Simulation summary

We ran DFT (r2SCAN) on cobalt monoboride (Pnma, no. 62) and found that its crystal density is 7.67 g/cm3, its energy relative to competing phases is -134 meV/atom, its cohesive energy is 5.75 eV per atom and its N(EF) is 0.11 per eV per atom. Experiment gives it a density of 7.25 g/cm³ (single crystal, 291 K, specific gravity). When Li2BeF4 (R-3) is calculated with r2SCAN+rVV10, the crystal density is 2.20 g/cm3, the energy relative to competing phases is 12 meV/atom and the cohesive energy is 4.86 eV per atom. We ran DFT (r2SCAN) on CuYLi₂As₂ (P3m1, no. 156) and found that its crystal density is 5.25 g/cm3, its energy relative to competing phases is -4 meV/atom and its cohesive energy is 3.82 eV per atom. We ran DFT (r2SCAN) on LaTa3WO12 (Pm) and found that its crystal density is 7.35 g/cm3, its energy relative to competing phases is 37 meV/atom and its cohesive energy is 7.16 eV per atom. We ran r2SCAN+U on PdNiAgF₅ (Pm, no. 6) and found that its crystal density is 5.66 g/cm3. We ran r2SCAN+rVV10 on Ca(OH)₂·H₂O (Pm, no. 6) and found that its crystal density is 2.25 g/cm3, its energy relative to competing phases is 25 meV/atom and its cohesive energy is 4.17 eV per atom. We ran r2SCAN+rVV10 on ordered In₀.₅Al₀.₅F₂ (P4̄2₁m, no. 113) and found that its crystal density is 4.49 g/cm3 and its cohesive energy is 4.85 eV per atom. When YLi₅O₄ (Pmmn, no. 59) is calculated with DFT (r2SCAN), the crystal density is 2.73 g/cm3 and the cohesive energy is 4.61 eV per atom. When Mo₃B₂ (P4/mbm, no. 127) is calculated with DFT (r2SCAN), the crystal density is 9.05 g/cm3, the cohesive energy is 6.25 eV per atom and the N(EF) is 0.47 per eV per atom. Experimentally, Mo3B2 (P4/mbm) has a density of 9.07 g/cm³ (tetragonal, theoretical density from lattice). We ran DFT (r2SCAN) on Mn3Fe2Si3 (P63/mcm) and found that its crystal density is 6.15 g/cm3, its energy relative to competing phases is -14 meV/atom, its cohesive energy is 4.49 eV per atom and its N(EF) is 0.39 per eV per atom. We ran DFT (r2SCAN) on Cu₂Li₃O₄ (C2/m, no. 12) and found that its crystal density is 4.04 g/cm3, its energy relative to competing phases is 5 meV/atom and its cohesive energy is 4.08 eV per atom. We ran DFT (r2SCAN) on LiMgH₆B (C2, no. 5) and found that its crystal density is 0.99 g/cm3 and its cohesive energy is 2.89 eV per atom. We ran DFT (r2SCAN) on ZnPt₂Gd₂ (Cmmm, no. 65) and found that its crystal density is 11.49 g/cm3, its energy relative to competing phases is 111 meV/atom, its cohesive energy is 5.17 eV per atom and its N(EF) is 0.60 per eV per atom. When Fe₂Na₃O₅ (P1, no. 1) is calculated with DFT (r2SCAN), the crystal density is 3.40 g/cm3 and the cohesive energy is 4.33 eV per atom. When thallium(I) orthovanadate (P6₃, no. 173) is calculated with DFT-PBE, the crystal density is 5.83 g/cm3, the energy relative to competing phases is -54 meV/atom and the cohesive energy is 4.55 eV per atom. When Mo₂N₃H₉Cl₆ (Cm, no. 8) is calculated with r2SCAN+rVV10, the crystal density is 2.68 g/cm3, the energy relative to competing phases is 20 meV/atom and the cohesive energy is 3.59 eV per atom. We ran r2SCAN+rVV10 on Sn₂MoNb₄Ta (P4̄m2, no. 115) and found that its crystal density is 10.18 g/cm3, its cohesive energy is 6.27 eV per atom and its N(EF) is 1.05 per eV per atom. When Os₃Ta₃SiB₂ (P6̄2m, no. 189) is calculated with DFT (r2SCAN), the crystal density is 16.12 g/cm3, the energy relative to competing phases is 137 meV/atom, the cohesive energy is 7.74 eV per atom and the N(EF) is 0.26 per eV per atom. We ran r2SCAN+U on Tc₂W₂Pb₃O₁₃ (Fmm2, no. 42) and found that its crystal density is 9.06 g/cm3, its energy relative to competing phases is 110 meV/atom and its N(EF) is 0.09 per eV per atom. When Cs4K2Ni2O7 (P-1) is calculated with r2SCAN+rVV10, the crystal density is 4.57 g/cm3, the energy relative to competing phases is 37 meV/atom and the cohesive energy is 3.63 eV per atom. When ScMnCo4Al2 (I41/amd) is calculated with DFT (r2SCAN), the crystal density is 6.53 g/cm3, the cohesive energy is 4.54 eV per atom and the N(EF) is 0.34 per eV per atom. When Sn₂In₂Ag₂Cs (R3̄m, no. 166) is calculated with DFT (r2SCAN), the crystal density is 6.48 g/cm3, the cohesive energy is 2.62 eV per atom and the N(EF) is 0.26 per eV per atom. When Zn₂BaGe₂ (I4/mmm, no. 139) is calculated with DFT (r2SCAN), the crystal density is 6.35 g/cm3, the energy relative to competing phases is -32 meV/atom, the cohesive energy is 2.99 eV per atom and the N(EF) is 0.16 per eV per atom. When Hg₂P₂Se₆ (C2/c, no. 15) is calculated with DFT (r2SCAN), the crystal density is 5.77 g/cm3, the energy relative to competing phases is -27 meV/atom and the cohesive energy is 2.48 eV per atom. When it is measured, the density is 6.05 g/cm³ (monoclinic, directly measured, not X-ray). When K₂CoSe₂O₆ (R3̄m, no. 166) is calculated with r2SCAN+U, the crystal density is 3.98 g/cm3. We ran DFT (r2SCAN) on Ti₄ZrN₄ (I4/m, no. 87) and found that its crystal density is 5.65 g/cm3, its cohesive energy is 6.61 eV per atom and its N(EF) is 0.485 per eV per atom. When AuKRb₂O₂ (Pnnm, no. 58) is calculated with DFT (r2SCAN), the crystal density is 5.07 g/cm3, the energy relative to competing phases is 27 meV/atom and the cohesive energy is 3.01 eV per atom. We ran DFT (r2SCAN) on BeCo₂Si (Fm3̄m, no. 225) and found that its crystal density is 6.85 g/cm3, its cohesive energy is 4.98 eV per atom and its N(EF) is 0.277 per eV per atom. When Mn3NiZnIn (P3m1) is calculated with DFT (r2SCAN), the crystal density is 7.41 g/cm3, the energy relative to competing phases is 64 meV/atom, the cohesive energy is 3.12 eV per atom and the N(EF) is 0.42 per eV per atom. When MnRbCl₄ (R3̄, no. 148) is calculated with r2SCAN+U+rVV10, the crystal density is 2.89 g/cm3 and the energy relative to competing phases is 41 meV/atom. When OsW₂B₂ (Immm, no. 71) is calculated with DFT (r2SCAN), the crystal density is 17.05 g/cm3, the energy relative to competing phases is 69 meV/atom, the cohesive energy is 7.52 eV per atom and the N(EF) is 0.35 per eV per atom. We ran r2SCAN+U on MnBa₂F₆ (I4/mmm, no. 139) and found that its crystal density is 5.18 g/cm3 and its energy relative to competing phases is 23 meV/atom.